{"formula": "In5AlN5As", "sg": "P1", "case": "point defect Va_In^0 (site 1 of 5), 24-atom supercell", "xc": "HSEsol+SOC", "remark": "doubtful: a missing or small moment may come from starting with too little spin, or none", "D(E) averaged from about 0.4 eV below to about 0.4 eV above E_F [states/eV per atom]": 0.197}